With r2SCAN, we obtain for Mg3ZnN (Pm-3m) a shear modulus G of 56 GPa and an elastic modulus (E) of 135 GPa.
Calculations on the (101) surface of ordered Mg0.4Cd0.2Zn0.4S (I-4m2) with r2SCAN yield a surface energy γ of 0.7 J m⁻².
With r2SCAN, we obtain for TlTaF8 (P-1) a density of 4.95 g cm⁻³, a formation energy ΔE_cp relative to the most competing phases of 22 meV/atom and a cohesive energy (E_coh) of 4.57 eV per atom.
Calculations on Ba35GdGe16O4 (Pm) with HSE06 yield a calculated band gap E_g of 0.0 eV.